Computed values

r2SCAN+rVV10 gives Rb2EuCdBi2 [P-4m2] a volume of 39.0 Å³/atom.

r2SCAN+rVV10 gives K8As2O [P-1] a volume of 37.0 Å³/atom.

r2SCAN gives BaIrZnIn [R3m] a volume of 26.1 Å³/atom.

r2SCAN+U predicts that Na6PuO6 [R-3] has a volume of 13.8 Å³/atom.